First-principles data

Task: estimate the hybrid DFT (HSE06) result for a Cr-on-Ga substitution (Cr(Ga)) in wurtzite GaN (net spin 2 μB at charge +1 and 3 μB at charge 0) (remark: such values missed their lab check).
Answer: relaxation energy in charge state +1, from the equilibrium geometry of charge state 0 0.76 eV, Huang–Rhys S of the final charge state +1 after a vertical transition at the geometry of charge state 0 12, ħΩ (charge +1, +1/0 configuration coordinate) 57 meV, relaxation energy in charge state 0, from the equilibrium geometry of charge state +1 0.78 eV, Huang–Rhys S of the final charge state 0 after a vertical transition at the geometry of charge state +1 13 and ħΩ (charge 0, +1/0 configuration coordinate) 54 meV

Task: estimate the HISS result for the B-H pair (B(Si)–Hᵢ) in β-Si₃N₄ (net spin 1 μB at charge -1 and 0 μB at charge -2, in a metastable form at charge -2) (remark: one charge is never the lowest (negative U); it has rearranged away from the named sites; the pair isn't bound at some charges; such values missed their lab check).
Answer: relaxation energy in charge state -1, from the equilibrium geometry of charge state -2 2.41 eV and relaxation energy in charge state -2, from the equilibrium geometry of charge state -1 1.73 eV

Q: What does DFT (r2SCAN) give for the Y-vacancy pair (Y(Al)–V(Al)) in w-AlN (net spin 1 μB at charge -2 and 0 μB at charge -3, in a metastable form at charge -3) (remark: such values missed their lab check)?
A: The relaxation energy in charge state -2, from the equilibrium geometry of charge state -3 is 0.83 eV, the Huang–Rhys S of the final charge state -2 after a vertical transition at the geometry of charge state -3 is 15, the ħΩ (charge -2, -2/-3 configuration coordinate) is 46 meV, the relaxation energy in charge state -3, from the equilibrium geometry of charge state -2 is 0.85 eV, the Huang–Rhys S of the final charge state -3 after a vertical transition at the geometry of charge state -2 is 18 and the ħΩ (charge -3, -2/-3 configuration coordinate) is 39 meV.

Q: What does DFT (r2SCAN) give for S on Si's site in zinc-blende SiGe (F-43m) (an ordered alloy, net spin 0 μB at charge +2 and 1 μB at charge +1) (remark: such values missed their lab check)?
A: The relaxation energy in charge state +2, from the equilibrium geometry of charge state +1 is 0.03 eV, the Huang–Rhys S of the final charge state +2 after a vertical transition at the geometry of charge state +1 is 1.2, the ħΩ (charge +2, +2/+1 configuration coordinate) is 26 meV, the relaxation energy in charge state +1, from the equilibrium geometry of charge state +2 is 0.03 eV, the Huang–Rhys S of the final charge state +1 after a vertical transition at the geometry of charge state +2 is 1.1 and the ħΩ (charge +1, +2/+1 configuration coordinate) is 27 meV.

Task: estimate the DFT (r2SCAN) result for an O monovacancy (V(O)) in monoclinic HfO₂ (on the O site with 4 Hf neighbours at a mean 2.20 Å, net spin 0 μB at charge 0 and 1 μB at charge -1) (remark: from an extrapolated curve; such values missed their lab check).
Answer: relaxation energy in charge state -1, from the equilibrium geometry of charge state 0 0.63 eV and Huang–Rhys S of the final charge state -1 after a vertical transition at the geometry of charge state 0 17

Q: What does DFT (r2SCAN) give for Rh on Ga's site in InGaZnO4 (P2/m) (with its cations ordered, net spin 1 μB at charge +1 and 2 μB at charge 0) (remark: such values missed their lab check)?
A: The relaxation energy in charge state +1, from the equilibrium geometry of charge state 0 is 0.89 eV, the Huang–Rhys S of the final charge state +1 after a vertical transition at the geometry of charge state 0 is 26, the ħΩ (charge +1, +1/0 configuration coordinate) is 29 meV, the relaxation energy in charge state 0, from the equilibrium geometry of charge state +1 is 1.01 eV, the Huang–Rhys S of the final charge state 0 after a vertical transition at the geometry of charge state +1 is 30 and the ħΩ (charge 0, +1/0 configuration coordinate) is 29 meV.

Q: What does HISS give for a H interstitial defect (Hᵢ) in hexagonal La₂O₃ (net spin 0 μB at charge +1 and 1 μB at charge 0) (remark: one charge is never the lowest (negative U); from an extrapolated curve; such values missed their lab check)?
A: The relaxation energy in charge state 0, from the equilibrium geometry of charge state +1 is 0.95 eV and the Huang–Rhys S of the final charge state 0 after a vertical transition at the geometry of charge state +1 is 29.

Q: What does DFT (r2SCAN) give for an Ag interstitial defect (Agᵢ) in 4H-SiC (net spin 1 μB at charge 0 and 0 μB at charge -1, in a metastable form at charge -1) (remark: one charge is never the lowest (negative U); such values missed their lab check)?
A: The relaxation energy in charge state 0, from the equilibrium geometry of charge state -1 is 0.45 eV, the Huang–Rhys S of the final charge state 0 after a vertical transition at the geometry of charge state -1 is 10, the ħΩ (charge 0, 0/-1 configuration coordinate) is 37 meV, the relaxation energy in charge state -1, from the equilibrium geometry of charge state 0 is 0.41 eV, the Huang–Rhys S of the final charge state -1 after a vertical transition at the geometry of charge state 0 is 9.1 and the ħΩ (charge -1, 0/-1 configuration coordinate) is 38 meV.

Task: estimate the hybrid DFT (HSE06) result for a C-on-O substitution (C(O)) in beta-Ga₂O₃ (on the O site with 3 Ga neighbours at a mean 1.91 Å, net spin 0 μB at charge +2 and 1 μB at charge +1, in a metastable form at charge +1) (remark: one charge is never the lowest (negative U); such values missed their lab check).
Answer: relaxation energy in charge state +2, from the equilibrium geometry of charge state +1 1.39 eV, Huang–Rhys S of the final charge state +2 after a vertical transition at the geometry of charge state +1 36, ħΩ (charge +2, +2/+1 configuration coordinate) 34 meV, relaxation energy in charge state +1, from the equilibrium geometry of charge state +2 1.29 eV, Huang–Rhys S of the final charge state +1 after a vertical transition at the geometry of charge state +2 35 and ħΩ (charge +1, +2/+1 configuration coordinate) 31 meV

Q: What does hybrid DFT (HSE06) give for the As-H pair (As(Si)–Hᵢ) in alpha-quartz SiO₂ (net spin 1 μB at charge -1 and 0 μB at charge -2, in a metastable form at charge -2) (remark: it has rearranged away from the named sites; one charge is never the lowest (negative U); the pair isn't bound at some charges; such values missed their lab check)?
A: The relaxation energy in charge state -1, from the equilibrium geometry of charge state -2 is 1.73 eV and the relaxation energy in charge state -2, from the equilibrium geometry of charge state -1 is 1.29 eV.

Q: What does HISS give for a Mg-on-Hf substitution (Mg(Hf)) in monoclinic HfZrO₄ (Pc) (net spin 1 μB at charge -1 and 0 μB at charge -2) (remark: one charge is never the lowest (negative U); such values missed their lab check)?
A: The relaxation energy in charge state -1, from the equilibrium geometry of charge state -2 is 1.51 eV, the Huang–Rhys S of the final charge state -1 after a vertical transition at the geometry of charge state -2 is 39, the ħΩ (charge -1, -1/-2 configuration coordinate) is 34 meV, the relaxation energy in charge state -2, from the equilibrium geometry of charge state -1 is 1.58 eV, the Huang–Rhys S of the final charge state -2 after a vertical transition at the geometry of charge state -1 is 37 and the ħΩ (charge -2, -1/-2 configuration coordinate) is 38 meV.

Task: estimate the DFT (r2SCAN) result for the Ge self-interstitial (Geᵢ) in diamond-cubic Ge (Fd-3m) (net spin 0 μB at charge +2 and 1 μB at charge +1) (remark: one charge is never the lowest (negative U); one charge would lose its carrier to a band; from an extrapolated curve; such values missed their lab check).
Answer: relaxation energy in charge state +1, from the equilibrium geometry of charge state +2 0.44 eV

Task: estimate the DFT (r2SCAN) result for Te on Si's site next to a vacancy of Si in diamond cubic Si (Fd-3m) (net spin 1 μB at charge +1 and 2 μB at charge 0) (remark: the spin is unsure; such values missed their lab check).
Answer: relaxation energy in charge state +1, from the equilibrium geometry of charge state 0 0.14 eV, Huang–Rhys S of the final charge state +1 after a vertical transition at the geometry of charge state 0 11, ħΩ (charge +1, +1/0 configuration coordinate) 12 meV, relaxation energy in charge state 0, from the equilibrium geometry of charge state +1 0.18 eV, Huang–Rhys S of the final charge state 0 after a vertical transition at the geometry of charge state +1 14 and ħΩ (charge 0, +1/0 configuration coordinate) 14 meV

Q: What does r²SCAN with HSE06 band edges give for a Ta interstitial defect (Taᵢ) in beta-MoSi₂ (remark: an unsure finite-size correction; a lower state may be missing; the guest may have taken a host atom's site; unreliable, as a larger cell changes the relaxation energy greatly; this method missed its lab check on levels)?
A: The Franck–Condon relaxation energy on hole trapping by the -1 charge state is 0.08 eV.

Q: What does DD-RSH-CAM give for Hf on Ga's site in zinc-blende GaSb (F-43m) (remark: an unsure finite-size correction; a charge may not be stable; unreliable, as a larger cell changes the relaxation energy greatly; this method missed its lab check on levels)?
A: The Franck–Condon relaxation energy on hole trapping by the 0 charge state is 0.03 eV.